First-principles data

tetragonal ZrTiIr2Co2Zn2 [P-4m2, tetragonal] | DFT-HSE06 (remark: doubtful: the average over energy may be far from the value at the Fermi level itself, and can even change the other way) | DOS within ~0.4 eV of EF: 0.138 states/eV per atom
ScCuB [Cmcm], neutral Sc vacancy, 30-atom cell, from the pure elements | DFT-HSE06 (remark: doubtful: it includes the strain energy of another functional's geometry) | defect formation energy: 4.46 eV
tetragonal MgNiAu6 [P4/mmm, tetragonal], neutral gold antisite on the nickel site (Au_Ni), relative to the pure elements, supercell of 32 atoms | DFT-PBEsol | defect formation energy: -0.29 eV
orthorhombic Ca2SiTe2Se2 [Cmmm, orthorhombic] | DFT-HSE06 | calculated band gap: 0.00 eV
CaNi2 [P63/mmc], (10-10) surface, 13.0 Å film | HSE03 (remark: doubtful: it includes the strain energy of another functional's geometry) | surface energy γ: 0.98 J/m^2
orthorhombic In2Te [Cmcm, orthorhombic], (010) surface, slab thickness = 12.9 Å | MS0 | DOS within ~0.2 eV of EF: 0.360 states/eV per atom
tetragonal Ir3InAl2 [P4/mmm, tetragonal] | DFT (LDA) (remark: doubtful) | DOS within ~0.4 eV of EF: 0.254 states/eV per atom
orthorhombic Ti2ZnO [Cmcm, orthorhombic], (001) surface, slab thickness = 6.2 Å | DFT-r2SCAN | surface energy γ: 1.58 J/m^2
monoclinic AuClF [C2/c, monoclinic] | vdW-DF3-opt2 | volume per atom: 19.9 Å³/atom
triclinic W2Sn2Te3S5 [P1, triclinic] | DFT-HSE06 (remark: doubtful: the cells may differ in a second way, such as a distortion that only some of them made, so their differences needn't come from the stated change) | DOS within ~0.4 eV of EF: 0.320 states/eV per atom
tetragonal Fe2HfF8 [I-42m, tetragonal], (110) surface, slab thickness = 7.0 Å | r²SCAN+rVV10 | magnetic moment: 0.73 μ_B/atom
Li3Hg2In3Se8 [P-4] | TPSS (remark: doubtful: it includes the strain energy of another functional's geometry) | E_f: -0.72 eV atom⁻¹